DFT results

| Formula | Symmetry | Case | Functional | Remark | Result |
|---|---|---|---|---|---|
| cubic AlCNi3 | #221 | - | MACE-MPA-0 (machine-learned potential) | - | minimum optical phonon frequency ω_min at the Γ point (imaginary modes negative) 54.40 cm⁻¹ |
| trigonal GaInCu2O4 | #164 | +3.38% [1-100]/[0001] shear strain | PBEsol | - | minimum optical phonon frequency ω_min at the Γ point (imaginary modes negative) 41.47 cm⁻¹ |
| rock-salt SiC | Fm-3m | +2% biaxial strain in the (001) plane | PET-MAD-S 1.6 (machine-learned potential) | - | minimum optical phonon frequency ω_min at the Γ point (imaginary modes negative) 270.1 cm⁻¹ |
| rhombohedral AlInMgO4 | #160 | 1.5 GPa | PBE | - | minimum optical phonon frequency ω_min at the Γ point (imaginary modes negative) 117.8 cm⁻¹; average ε_∞ 3.622; static refractive index n(0) averaged over directions 1.903; refractive index difference n_e − n_o -0.093 |
| orthorhombic Li4Cl3Br | #65 | uniaxial [100] strain of -1% | revPBE | - | minimum optical phonon frequency ω_min at the Γ point (imaginary modes negative) 69.95 cm⁻¹ |
| tetragonal FeBr2 | #136 | - | vdW-DF-C09 | not the ground state | minimum optical phonon frequency ω_min at the Γ point (imaginary modes negative) -41.70 cm⁻¹ |
| InGa2BSb4 | P3m1 | - | PBE | - | minimum optical phonon frequency ω_min at the Γ point (imaginary modes negative) 29.60 cm⁻¹ |
| ZrSi3C4 | P3m1 | - | PET-OMAD-S (machine-learned potential) | - | minimum optical phonon frequency ω_min at the Γ point (imaginary modes negative) -72.97 cm⁻¹ |